Computed values

gas-phase reaction ScPh3 → ScPh2 + Ph / a collision-limit estimate on ωB97M(2)//PBE0-D3(BJ) (remark: not checked against measurements) / log10 k$_∞$ (s⁻¹), upper bound, 200 °C -18.8 / log10 k$_∞$ (s⁻¹), upper bound, 300 °C -12.0 / log10 k$_∞$ (s⁻¹), upper bound, 400 °C -7.2
gas-phase reaction Fe(C4H6)(CO)3 → Fe(CO)3 + butadiene, C4H6: butadiene / a collision-limit estimate on ωB97M(2)//PBE0-D3(BJ) (remark: not checked against measurements; far from the other functionals) / log10 k$_∞$ (s⁻¹), upper bound, 200 °C -23.1 / log10 k$_∞$ (s⁻¹), upper bound, 300 °C -15.3 / log10 k$_∞$ (s⁻¹), upper bound, 400 °C -9.9
gas-phase reaction SiH3(OtBu) → SiH2(OtBu) + H / a collision-limit estimate on ωB97M(2)//PBE0-D3(BJ) (remark: not checked against measurements) / log10 k$_∞$ (s⁻¹), upper bound, 200 °C -25.9 / log10 k$_∞$ (s⁻¹), upper bound, 300 °C -18.4 / log10 k$_∞$ (s⁻¹), upper bound, 400 °C -13.2
gas-phase reaction GeH(NMe2)3 → GeH(NMe2)2 + NMe2 / a collision-limit estimate on ωB97M-V//PBE0-D3(BJ) (remark: not checked against measurements) / log10 k$_∞$ (s⁻¹), upper bound, 200 °C -13.0 / log10 k$_∞$ (s⁻¹), upper bound, 300 °C -7.1 / log10 k$_∞$ (s⁻¹), upper bound, 400 °C -3.0